Simulation summary

Compound; Method; E_f [eV/atom]; measured
rock-salt CaO; r²SCAN; -3.22; formation enthalpy -635.09 kJ/mol, or -3.2911 eV/atom